Calculated properties

We ran PET-OMat-S (machine-learned potential) on ordered Lu2In0.5Ga0.5N3 in P2/m and found that its bulk modulus is 172 GPa. When Zn6TiO8 in Fm-3m (+0.75% uniaxial deformation along [111]) is calculated with r2SCAN (remark: without LO-TO splitting), the ω_max(Γ) is 630 1/cm. We ran r2SCAN on YGe3 in Cmcm (+0.8% biaxial strain in the (010) plane) and found that its near-Fermi-level density of states (DOS, window half-width ≈ 0.2 eV) is 0.302 states/eV per atom, its E_strain is 1.357 meV per atom and its average of the two in-plane principal stresses (tension taken as positive) is 1.317 GPa. When Hg3STe2 in C2 is calculated with HSE06, the computed bandgap energy is 1.6 eV. When Sc2CuAl3 in Cm is calculated with MACE-MPA-0 (machine-learned potential), the bulk modulus is 79 GPa. When rocksalt ScSe in Fm-3m (+0.75% (110) biaxial strain) is calculated with HSE06, the lowest zone-center optical phonon frequency (negative if imaginary) is 234.8 1/cm. We ran HSE03 on KICl2 in R-3m (on the lattice of RbICl2) and found that its computed smallest valence-to-conduction band gap at the same k-point is 3.451 eV. When Pd2Ag2Al in I4/mmm (+1.5% shear strain between [100] and [001]) is calculated with PET-OMat-S (machine-learned potential) (remark: without LO-TO splitting), the ω_max(Γ) is 307 1/cm. We ran PBEsol on LiAgO in F-43m and found that its formation energy is -0.7 eV/atom. We ran LDA on NbNi2Ga in P4/mmm and found that its formation energy is -0.4 eV/atom. We ran HSE12s on Ag2Zn4AlSi in P-6m2 and found that its near-Fermi-level density of states (DOS, window half-width ≈ 0.2 eV) is 0.260 states/eV per atom. When YPtAs in P63mc is calculated with MACE-MPA-0 (machine-learned potential), the average volume per atom is 21 A^3/atom. When TaSnSe2 in P-6m2 (-2.25% uniaxial strain along [1-100]) is calculated with PBEsol (remark: without LO-TO splitting), the ω_max(Γ) is 285 1/cm. We ran HSE06 on yuanjiangite (AuSn) (-1.2% (0001) biaxial strain) (remark: without LO-TO splitting) and found that its ω_max(Γ) is 149 1/cm. We ran HSE06 on Y2AsTe in R-3m (in the Y2PTe lattice) and found that its near-Fermi-level density of states (DOS, window half-width ≈ 0.2 eV) is 0.308 states/eV per atom and its average Fermi velocity is 7.389 10⁵ m/s. When AgBa2TlI6 in R3 is calculated with PBEsol, the computed bandgap energy is 2.4 eV. We ran PBEsol on Hf2TiZr6Ag3 in Cmmm and found that its lowest zone-center optical phonon frequency (negative if imaginary) is 84.04 1/cm. We ran r2SCAN on Rb2KTcO4 in I-4 (at 7.5 GPa) (remark: without LO-TO splitting) and found that its ω_max(Γ) is 836 1/cm. We ran PBEsol on YAgSn2S4 in P2/m and found that its bulk modulus is 70 GPa. When CsAlC2O6 in R-3 is calculated with PBEsol, the formation energy is -2.0 eV/atom. We ran PET-OMat-S (machine-learned potential) on VNi in P4/mmm and found that its average volume per atom is 12 A^3/atom. When AuRhIn2 in P4/mmm (in the IrRhIn2 lattice) is calculated with r2SCAN, the average nearest-neighbor distance is 2.784 Å and the mean distance d_avg of the 8 nearest atoms from the Au site is 2.784 Å. When LiIn2SbTe2 in I-4m2 is calculated with r2SCAN, the formation energy is -0.6 eV/atom. When FrRb2Ag3P2 in R-3m is calculated with PBEsol (remark: doubtful), the mean electronic dielectric constant ε_∞ is 7.630 and the mean long-wavelength refractive index is 2.762.